Relaxed structures from a DFT study of SiH3N(CH3)2 adsorbed on Si-terminated C54-TiSi2(111) precovered with 8.8 CH3 per nm²

They can include metastable forms and reference structures, such as a clean host or a free molecule. Learned potentials proposed many of the starting structures, and made any amorphous part.

A slab (C14H45NSi49Ti24), relaxed in rev-vdW-DF2 with the first 30 atoms held:
133
Lattice="11.8869 0 0 -3.2621 11.4608 0 0 0 27.5" pbc="T T F"
Si 0.07 2.651 6
Si 6.014 2.651 6
Si 2.945 6.471 6
Si 8.889 6.471 6
Si -0.123 10.292 6
Si 5.82 10.292 6
Si 3.042 1.896 6.934
Si 8.986 1.896 6.934
Si -0.026 5.716 6.934
Si 5.917 5.716 6.934
Si 2.849 9.536 6.934
Si 8.792 9.536 6.934
Ti 5.072 0.384 7.256
Ti 11.016 0.384 7.256
Ti 2.004 4.204 7.256
Ti 7.947 4.204 7.256
Ti -1.065 8.024 7.256
Ti 4.879 8.024 7.256
Ti -0.968 3.448 8.19
Ti 4.975 3.448 8.19
Ti 1.907 7.269 8.19
Ti 7.85 7.269 8.19
Ti -1.162 11.089 8.19
Ti 4.782 11.089 8.19
Si 1.062 1.936 8.512
Si 7.005 1.936 8.512
Si 3.937 5.757 8.512
Si 9.88 5.757 8.512
Si 0.868 9.577 8.512
Si 6.812 9.577 8.512
Si 0.894 5.023 9.445
Si 6.837 5.023 9.446
Si 3.983 1.224 9.452
Si 9.928 1.221 9.453
Si -2.122 8.825 9.487
Si 3.819 8.824 9.485
Si 2.914 3.458 9.709
Si 8.855 3.456 9.707
Si 2.704 11.089 9.682
Si 8.649 11.087 9.688
Si -0.134 7.277 9.778
Si 5.81 7.276 9.776
Si 2.775 6.412 10.435
Si 8.716 6.41 10.433
Si -0.055 2.724 10.529
Si 5.885 2.721 10.529
Si -0.165 10.377 10.709
Si 5.774 10.375 10.703
Ti 1.947 1.223 11.074
Ti 7.889 1.223 11.071
Ti -1.031 5.022 11.132
Ti 4.914 5.022 11.137
Ti 1.785 8.701 11.195
Ti 7.731 8.702 11.19
Ti 4.95 0.437 11.888
Ti 10.882 0.42 11.905
Ti 1.861 4.209 11.878
Ti 7.809 4.208 11.878
Si -2.28 10.378 11.944
Si 3.657 10.375 11.934
Ti -1.034 8.119 11.989
Ti 4.903 8.117 11.983
Si 3.871 2.737 12.365
Si 9.826 2.743 12.355
Si 2.987 6.521 12.683
Si 8.935 6.521 12.68
Si 0.561 6.252 12.948
Si 6.51 6.262 12.944
Si 0.328 2.458 13.027
Si 6.264 2.469 13.028
H 3.451 0.416 13.626
H 9.368 0.448 13.606
Si 0.871 9.372 13.707
Si 6.805 9.402 13.682
H 4.248 8.355 13.938
H -1.688 8.349 13.959
H 5.196 0.183 14.127
H 11.107 0.22 14.134
C 3.273 3.464 14.082
C 9.215 3.454 14.075
H 2.338 4.076 14.068
H 8.282 4.07 14.063
C 0.905 11.229 14.178
C 6.817 11.257 14.162
C 4.992 9.101 14.32
C -0.943 9.088 14.351
H -1.459 10.055 14.433
H 4.468 10.064 14.411
H 4.045 4.114 14.513
H 9.986 4.096 14.519
H 8.994 2.608 14.744
H 3.059 2.628 14.765
C 0.345 5.986 14.856
C 6.297 6.008 14.854
C 0.397 2.251 14.961
C 6.333 2.271 14.96
H -0.345 5.137 14.975
H 5.618 5.151 14.981
H 2.388 7.781 15.088
H 8.344 7.828 15.052
H 1.043 1.39 15.207
H 6.985 1.415 15.204
C 1.917 8.766 15.197
C 7.852 8.8 15.174
H 0.619 11.338 15.238
H 6.509 11.356 15.219
H 1.293 5.721 15.35
H 7.249 5.758 15.35
H 5.157 8.729 15.345
H 11.282 2.049 15.364
H 5.338 2.068 15.378
H -0.09 6.838 15.393
H 5.852 6.858 15.385
H -0.787 8.713 15.377
H 2.705 9.504 15.397
H 8.621 9.553 15.392
H 0.803 3.14 15.462
H 6.741 3.165 15.452
H 1.268 8.74 16.088
H 7.194 8.743 16.055
H 9.816 2.348 17.163
H 3.572 11.178 17.21
H 11.417 0.496 17.442
H 8.081 2.047 17.43
N 9.325 0.357 17.671
H 5.173 9.366 17.674
C 9.091 1.793 17.784
H 7.561 10.357 17.952
Si 4.743 10.749 18.03
C 7.412 11.439 18.075
H 9.197 2.159 18.826
H 10.892 0.242 19.13
H 4.321 10.747 19.473

A slab (C14H45NSi49Ti24), relaxed in rev-vdW-DF2 with the first 30 atoms held:
133
Lattice="11.8869 0 0 -3.2621 11.4608 0 0 0 27.5" pbc="T T F"
Si 0.07 2.651 6
Si 6.014 2.651 6
Si 2.945 6.471 6
Si 8.889 6.471 6
Si -0.123 10.292 6
Si 5.82 10.292 6
Si 3.042 1.896 6.934
Si 8.986 1.896 6.934
Si -0.026 5.716 6.934
Si 5.917 5.716 6.934
Si 2.849 9.536 6.934
Si 8.792 9.536 6.934
Ti 5.072 0.384 7.256
Ti 11.016 0.384 7.256
Ti 2.004 4.204 7.256
Ti 7.947 4.204 7.256
Ti -1.065 8.024 7.256
Ti 4.879 8.024 7.256
Ti -0.968 3.448 8.19
Ti 4.975 3.448 8.19
Ti 1.907 7.269 8.19
Ti 7.85 7.269 8.19
Ti -1.162 11.089 8.19
Ti 4.782 11.089 8.19
Si 1.062 1.936 8.512
Si 7.005 1.936 8.512
Si 3.937 5.757 8.512
Si 9.88 5.757 8.512
Si 0.868 9.577 8.512
Si 6.812 9.577 8.512
Si 6.874 5.014 9.442
Si -2.184 8.874 9.425
Si 4.016 1.185 9.485
Si 9.947 1.198 9.479
Si 0.927 5.043 9.455
Si 3.777 8.87 9.508
Si 2.906 3.421 9.682
Si 8.855 3.431 9.681
Si -0.194 7.272 9.657
Si 5.795 7.255 9.705
Si 2.759 11.09 9.796
Si 8.684 11.109 9.769
Si 2.852 6.57 10.51
Si 8.772 6.552 10.54
Si -0.244 10.212 10.466
Si 5.717 10.289 10.527
Si -0.006 2.73 10.674
Si 5.957 2.702 10.684
Ti -1.139 5.029 11.039
Ti 4.833 5.008 11.03
Ti 7.767 8.845 11.117
Ti 1.972 1.087 11.158
Ti 7.94 1.086 11.233
Ti 1.855 8.814 11.378
Ti 10.994 0.522 11.945
Ti 1.886 4.178 11.889
Ti 7.818 4.218 11.867
Ti 4.839 8.03 11.897
Ti -1.243 8.063 11.87
Ti 5.084 0.502 11.954
Si 3.85 2.714 11.976
Si 9.79 2.761 11.983
Si 0.795 6.443 12.121
Si 6.839 6.539 12.264
Si -0.142 10.469 12.738
Si 3.641 10.232 12.804
Si 3.258 6.201 12.941
Si -2.581 10.138 12.895
Si 9.241 6.223 13.032
Si 6.102 10.18 12.983
H 1.941 8.604 13.3
Si 1.013 1.929 13.587
Si 6.957 1.996 13.618
H -1.174 7.727 13.633
H 5.574 4.179 13.748
H 7.299 4.653 13.844
Si 0.448 8.263 13.821
H 4.544 0.644 13.943
H 10.38 0.77 13.85
H -0.132 4.257 13.912
H 1.652 4.504 13.942
H 0.831 6.685 13.888
C 6.172 7.071 14.011
H 5.297 7.765 14.043
C 0.827 3.781 14.147
C 6.57 3.837 14.057
C 5.244 1.419 14.348
C 11.143 1.475 14.279
H 4.634 2.306 14.545
H 10.597 2.401 14.494
H 5.863 6.179 14.567
H 6.973 7.576 14.558
C 3.288 10.15 14.71
C -2.482 9.938 14.823
H 2.675 0.504 14.945
C 9.323 5.938 14.944
C 3.291 6.103 14.886
C 6.326 9.969 14.908
H 2.223 10.328 14.85
C 2.108 1.428 15.076
H 9.068 8.923 15.081
H 3.495 9.131 15.07
H 7.192 9.338 15.095
H 8.664 0.825 15.169
H 11.37 0.997 15.246
C 8.07 1.736 15.152
H 8.751 2.596 15.227
H 0.903 3.674 15.243
H 6.595 3.804 15.161
H 3.985 5.295 15.169
H 10.193 5.297 15.158
H -1.445 10.012 15.15
H 5.52 0.979 15.319
H 2.817 2.243 15.275
H 8.432 5.434 15.345
H 2.307 5.859 15.302
H 3.844 10.859 15.331
H 3.636 7.037 15.351
H 5.46 9.485 15.367
H 8.817 10.657 15.402
H 6.508 10.914 15.43
H 9.459 6.884 15.488
N 0.456 8.421 15.569
H 0.235 6.33 15.83
H 0.548 10.529 15.777
H 1.471 1.319 15.969
H 7.426 1.747 16.047
C 0.315 7.25 16.423
C 0.534 9.618 16.387
H 1.448 9.615 17.013
H 1.185 7.149 17.102
H -0.593 7.327 17.052
H -0.339 9.685 17.064
